SnNb2O6 (tin niobate) (space group C2/c), (110) slab | r²SCAN | specific surface energy: 0.7 J/m^2
NaFeO2 (space group Pna21), (100) surface | r²SCAN | specific surface energy: 1.1 J/m^2